formula  space group  case  theory  remark  result
NiRu₂Mo  P4/mmm, #123  -  r2SCAN  -  C13 242.2 GPa; C33 417.6 GPa; C44 191.7 GPa; Poisson's ratio from the Hill-averaged bulk and shear moduli 0.282; speed of sound (longitudinal, polycrystalline) 6.683 km/s; transverse sound velocity vt of the polycrystalline aggregate 3.684 km/s
AuPt₃  Pm-3m, #221  -  MACE-MPA-0 (machine-learned potential)  -  enthalpy of formation 0.1 eV/atom
TaPb₅Sb₃O₁₅  P3m1, #156  -  MACE-MPA-0 (machine-learned potential)  without LO-TO splitting  top zone-centre optical mode 788 cm-1
FeLuNS  P4/mmm, #123  -  r2SCAN  not the ground state  density ρ 7.800 g/cm^3; average nearest-neighbor distance 2.370 Å; unit cell dimension a 3.352 Å; c-axis lattice parameter 5.245 Å; average nearest-neighbor distance at the 6-coordinate S site 2.454 Å
Pd₅Ni₅Ta₂  Pmmm, #47  [010] axis strained uniaxially by -1%  BEEF-vdW  -  density of states N(E) averaged over approximately EF ± 0.4 eV 0.793 states/eV per atom; E_strain 0.669 meV atom⁻¹; stress along the uniaxial loading direction (positive for tension) -1.539 GPa
Cr₁₀W  C2/m, #12  +0.5% (010) biaxial strain  HSE06  -  atomic volume 12 Å³/atom
PtSnS₄  C2/m, #12  at the lattice parameters of SnPtSe₄  r2SCAN+rVV10  -  Hill shear modulus 19.76 GPa; Young's modulus (Voigt–Reuss–Hill average) 43.75 GPa; Poisson's ratio from the Hill-averaged bulk and shear moduli 0.107
As₃N₅  C2/c, #15  at the lattice parameters of P₃N₅  SCAN  -  calculated Eg (direct) 3.110 eV